Simulation summary

α-diplatinum silicide, +3.6% biaxial strain in the (100) plane by HSE -> average DOS within approximately ±0.2 eV of the Fermi level 0.204 states/eV per atom, Fermi-surface average of v$_F$ 13.09 10⁵ m/s, E(ε) − E(0) 24.91 meV atom⁻¹, average in-plane stress (tensile positive) 6.654 GPa
Ti$_2$Ni$_2$In (P4/mbm) by GGA-PBEsol -> average DOS within approximately ±0.2 eV of the Fermi level 0.635 states/eV per atom
IrAg$_7$ (Fm$\bar{3}$m), at 6 GPa by GGA-PBEsol -> average DOS within approximately ±0.2 eV of the Fermi level 0.414 states/eV per atom
Ti$_4$InPbN$_2$ (P$\bar{6}$m2), -2.4% biaxial strain in the (0001) plane by LDA -> average DOS within approximately ±0.2 eV of the Fermi level 0.665 states/eV per atom
Os$_4$Pd$_5$ (I4/mmm) by HSE -> average DOS within approximately ±0.2 eV of the Fermi level 0.826 states/eV per atom
Ca$_2$Au$_4$Zn$_3$Ga (P$\bar{4}$m2), -4.5% uniaxial strain along [110] by vdW-DF-C09 -> average DOS within approximately ±0.2 eV of the Fermi level 0.393 states/eV per atom
SrMg$_2$Hg$_2$ (I4/mmm), +2.4% biaxial strain in the (100) plane by WC (remark: doubtful: the k-mesh, or the interpolation on it, may be too coarse) -> average DOS within approximately ±0.2 eV of the Fermi level 0.559 states/eV per atom
Sr2HfPt4Ga3 (P-4m2) by LDA -> average DOS within approximately ±0.2 eV of the Fermi level 0.523 states/eV per atom
Au$_2$Ga$_2$C$_3$ (R3m), on the lattice of Au2Al2C3 by revTPSS -> average DOS within approximately ±0.2 eV of the Fermi level 0.372 states/eV per atom
Co$_2$Cu$_3$In$_5$ (P3m1), at 4 GPa by GGA-PBEsol -> average DOS within approximately ±0.2 eV of the Fermi level 0.550 states/eV per atom, spin polarization near the Fermi level -28.35 %, largest local magnetic moment (spin contribution) 0.913 Bohr magnetons
Co$_2$Ga$_2$Se$_5$ (P$\bar{3}$m1), at 4.5 GPa by v2-sregTM (remark: doubtful) -> average DOS within approximately ±0.2 eV of the Fermi level 0.224 states/eV per atom
Fe$_7$Ni (I4/mmm) by HSE12s -> average DOS within approximately ±0.2 eV of the Fermi level 0.314 states/eV per atom, spin polarization near the Fermi level -36.01 %, largest local magnetic moment (spin contribution) 3.187 Bohr magnetons